{"compound": "HfZrSiGeO8", "space_group": "I-4m2", "method": "SevenNet-l3i5 (machine-learned potential)", "enthalpy of formation [eV atom⁻¹]": -2.8}